At the evGW0@PBEsol level, yttrium(III) telluride (Fddd) shows a theoretical widest gap near the Fermi level of 1.323 eV and a theoretical gap between filled and empty levels of 1.323 eV.
According to MACE-MPA-0 (machine-learned potential), the Nb3AsP2 (010) surface (Fdd2) (10.7 Å thick film) has a surface energy of 1.71 J/m².
According to HSE06 hybrid DFT, Hf_Nb in Nb2Ta6Ti (P-3m1) (1 in every 8 substituted) has a substitution energy of 0.50 eV.
According to PET-OMat-S (machine-learned potential), WMo2ReSe8 (Pm) (remark: doubtful: it includes the strain energy of another functional's geometry) has an energy of formation of -0.51 eV per atom.
According to DFT (PBEsol), Ga5Ba5Si (P-6m2) has a density of states within about 0.4 eV of the Fermi level of 0.456 states/eV per atom.
According to r2SCAN meta-GGA, the (110) surface of Rh4PdAl5 (P4/mmm) (4.2 Å film) has a work function of 4.86 eV.
According to DFT-LDA, In3La10Sb3 (P-62m) has a density of states within about 0.4 eV of the Fermi level of 1.171 states/eV per atom.
At the HSE06 hybrid DFT level, the Zn3Hg2Se4Te (010) surface (Imm2) (4.2 Å thick film) shows an electron affinity of 3.52 eV.
At the DFT (PBEsol) level, SnCuNiPd (Pmmm) shows a density of states within about 0.4 eV of the Fermi level of 0.442 states/eV per atom.
According to DFT-LDA, Ge_Si in chalcopyrite magnesium silicon arsenide (1 in every 16 substituted) (remark: doubtful: it includes the strain energy of another functional's geometry) has a substitution energy of 0.19 eV.
At the DFT-LDA level, La_Ti in titanium trisulfide (P21/m) (1 in every 8 substituted) (remark: doubtful: it includes the strain energy of another functional's geometry) shows a substitution energy of 0.21 eV.
According to HSE06 hybrid DFT, Br_S in PtY6Te3S2 (C2/m) (1 in every 8 substituted) has a density of states within about 0.4 eV of the Fermi level of 0.319 states/eV per atom.
At the r2SCAN meta-GGA level, Al2IrCd (Cmcm) shows an energy of formation of -0.46 eV per atom.
At the SevenNet-0 (machine-learned potential) level, Hg3Pd6Mg3LaSr2 (F222) shows a shear modulus (Hill average) of 17.36 GPa, a Young's modulus (Hill average) of 47.93 GPa, a highest zone-centre vibration of the computed cell of 223.5 cm⁻¹, an energy of mixing from SrMgPd2Hg and LaMgPd2Hg in the I-4m2 structure of -1.162 meV/atom, a Poisson's ratio (Hill average) of 0.381 and a longitudinal speed of sound in a polycrystal of 3.353 km/s.
At the r2SCAN meta-GGA level, the (11-20) surface of Sr2Au2PAs (P-6m2) (6.6 Å film) shows an ionization potential of 3.94 eV.
According to TM, Vac_Hg⁰ in PbHgO3 (R-3) (periodic cell with 40 atoms) has a net spin moment of the cell of 2.074 μB and a largest spin moment on one atom of 0.138 μB.
According to HISS, NaKTeBr6 (P312) (remark: doubtful) has a hole mass (harmonic mean over directions) of 2.748 m_e.
At the HSE06 hybrid DFT level, Cu_Si⁰ (5-fold site) in CuPd4Sr2Si3 (P-4m2) (pure-element reservoirs, 30-atom supercell) (remark: doubtful: it includes the strain energy of another functional's geometry) shows a defect formation energy of 0.90 eV.
At the r²SCAN+rVV10 level, Sb_W in bcc tungsten (1 in every 32 substituted) shows a density of states within about 0.4 eV of the Fermi level of 0.443 states/eV per atom.
According to HSE06 hybrid DFT, Hf_Nb⁰ (site 1 of 3) in Nb3Ti3Hf2C4 (P3m1) (periodic cell with 48 atoms) has a density of states within about 0.4 eV of the Fermi level of 0.487 states/eV per atom.
According to r2SCAN meta-GGA, the wolframite-type iron tungstate (001) surface (9.8 Å thick film) has an electron affinity of 5.24 eV.
According to HSE06 hybrid DFT, InAgCd2S4 (Cm) has a volume of 25.2 Å³ per atom.
At the DFT (PBEsol) level, Rh2V3Ta3 (R32) shows a lowest optical phonon at the zone centre (negative if imaginary) of 101.6 cm⁻¹.
According to optB88-vdW, the GaInAsSb (11-20) surface (P3m1) (6.5 Å thick film) has an ionization potential of 5.07 eV.